First-principles data

[optB88-vdW] ScAuS2 in P3m1: formation enthalpy = -1.23 eV atom⁻¹
[r²SCAN] MoRu3Si2 in P4/mmm: formation enthalpy = -0.48 eV atom⁻¹
[SG4] B5N3PAs in Imm2: formation enthalpy = -0.34 eV atom⁻¹
[r²SCAN] BaAu2Zn2 in I4/mmm: formation enthalpy = -0.54 eV atom⁻¹
[BEEF-vdW] SrLi2O2 in I41/amd: formation enthalpy = -2.15 eV atom⁻¹
[r²SCAN] Ta2Nb2W4BC3 in Cm: formation enthalpy = -0.39 eV atom⁻¹
[GGA-PBEsol] BaInSb in P3m1: formation enthalpy = -0.68 eV atom⁻¹
[r2SCAN+rVV10] V6GeSn5 in P3m1 (remark: doubtful: it includes the strain energy of another functional's geometry): formation enthalpy = 0.66 eV atom⁻¹
[PET-OMat-S+D3(BJ) (machine-learned potential)] LiHgI3 in C2/m: formation enthalpy = -0.90 eV atom⁻¹
[GGA-PBEsol] TaTiGe2Si2 in C2/m: formation enthalpy = -0.39 eV atom⁻¹
[r²SCAN] Y4Te3S4 in C2/m: formation enthalpy = -2.01 eV atom⁻¹
[LDA] Ca3BN3 in P4/mmm (remark: doubtful: it includes the strain energy of another functional's geometry): formation enthalpy = -1.33 eV atom⁻¹
[MACE-MPA-0+D3(BJ) (machine-learned potential)] ordered YOI0.75Br0.25 in Cm: formation enthalpy = -3.03 eV atom⁻¹
[r2SCAN+D3(BJ)] HfRh2Cu in Fm-3m: formation enthalpy = -0.64 eV atom⁻¹
[rVV10] HfSn2S6 in R-3: formation enthalpy = -0.83 eV atom⁻¹
[vdW-DF3-opt2] B4NP3 in P3m1: formation enthalpy = -0.31 eV atom⁻¹